First-principles data

In3Ga3AsSb5 (Cm) was studied in DFT-PBEsol (remark: doubtful: it includes the strain energy of another functional's geometry), where its ΔH_mix relative to Ga6AsSb5 (Cm) and In6AsSb5 (Cm) equals 9.175 meV per atom.